First-principles data

Cs2Na3TlO4 in #14, (011) surface, O-terminated, with Na beneath, from the bulk band edges by HSE06 → CBM depth below vacuum 1.04 eV
YCoC2 in #38, (011) surface, terminated by a half layer of Y, with Co beneath by r2SCAN → work function Φ 2.61 eV
K2ThSeS2 in C2/m, N on Se's site by r²SCAN+rVV10 with HSE06 band edges (remark: further charges may be stable) → transition level ε(+2/+1) measured from the VBM 0.46 eV, transition level ε(+2/+1) measured down from the CBM 3.20 eV, transition level ε(+1/-1) measured from the VBM 1.14 eV, transition level ε(+1/-1) measured down from the CBM 2.53 eV
Ag2BeSiSe4 in #82, (001) surface, terminated by a half layer of AgBe, with 2 Se beneath, from the bulk band edges by r2SCAN → valence band maximum below the vacuum level 6.15 eV
MgZnSeS in #160, vacancy on the zinc sublattice by r²SCAN with HSE06 band edges (remark: further charges may be stable) → E_ZPL (electron capture, initial charge -1) 1.49 eV, reorganization energy for electron capture by the q = -1 defect 0.44 eV, mean phonon energy ħω for electron capture at q = -1 24 meV, lower bound to the Huang-Rhys S factor for electron capture at a centre in charge state -1 18.6, classical barrier height E_b for radiationless electron capture at defect charge -1 0.61 eV, emission peak energy for radiative electron capture in charge state -1 1.04 eV
AgMoO2(PO4) in #14, chlorine atom occupying an oxygen lattice site, site 4e at 0.04 0.16 0.76, in the growth that favours it most by r²SCAN with HSE06 band edges → formation energy (charge +1, Fermi level at VBM) -1.12 eV, formation energy (charge 0, Fermi level at VBM) 0.80 eV, formation energy (charge -1, Fermi level at VBM) 4.21 eV
rock-salt magnesia, diffusion of interstitial germanium, q=0 by r2SCAN → (1 1 1) in-plane migration barrier 0.36 eV, 3D migration energy E_m (upper bound) 0.57 eV
Li3HoSb2 in #164, (01-11) surface, Li-terminated, with Sb beneath by r2SCAN → work function Φ 3.78 eV
magnesium heptaboride (MgB7) in #74, (011) surface, terminated by 2 B, with MgB2 beneath by r2SCAN → direction-averaged surface stress (tensile positive) 1.7 N/m
Sc2Mg2CuAu2Zn in P-4m2, (100) surface, ending in ScMgAuZn over ScMgCuAu by r2SCAN → work function Φ 3.86 eV
Sr2Al2O5 in #46, (110) surface, terminated by a half layer of Al, with SrO beneath, from the bulk band edges by r2SCAN → CBM depth below vacuum 0.32 eV
LaCoSb2 in P4/nmm, (100) surface, ending in LaCoSb2 over LaCoSb2 by r2SCAN → E_surf 0.91 J/m2